DFT results

Calculations on Sr2Ca2Dy2NiAl2O11 (space group C2/m) with first-order quasi-harmonic phonons in HSE06 (with r2SCAN's k-mesh correction) yield a HSE06 volume at room temperature including vibrational effects of 12.17 Å3/atom and a fraction of the positive contribution to thermal expansion canceled by modes with negative Grüneisen parameters at room temperature (HSE06) of 0.00 %.

Calculations on GaLa<sub>3</sub>O<sub>6</sub> (space group Cmc2<sub>1</sub>) with first-order quasi-harmonic phonons in HSE06 (with r2SCAN's k-mesh correction) yield a HSE06 volume at room temperature including vibrational effects of 15.92 Å3/atom and a fraction of the positive contribution to thermal expansion canceled by modes with negative Grüneisen parameters at room temperature (HSE06) of 0.00 %.